Simulation summary

* In5GaP6 (space group Cm), neutral P vacancy (site 4 of 6), 36-atom cell: TASK computed largest gap near E_F 1.057 eV, computed energy gap between occupied and unoccupied states 0.000 eV